Calculated properties

Crystal	Case	Functional	Remark	Distance of closest approach (at 1 eV) [Å]	Distance of closest approach (at 3 eV) [Å]	Distance of closest approach (at 10 eV) [Å]	Distance of closest approach (at 30 eV) [Å]	Distance of closest approach (at 100 eV) [Å]	Distance of closest approach (at 300 eV) [Å]
two-atom system of uncharged Ni and Ge in free space	lowest state found, head-on (180° c.m. scattering), c.m. energies	scalar-relativistic PBE0	not checked against measurements	1.659	1.577	1.420	1.224	0.992	0.778